{"formula": "Pt2CuIn", "sg": "I4/mmm, #139", "case": "neutral copper vacancy (V(Cu)), 32-atom supercell, referenced to the pure elements", "xc": "DFT-HSE06", "remark": "doubtful: it includes the strain energy of another functional's geometry", "formation energy [eV]": 0.99}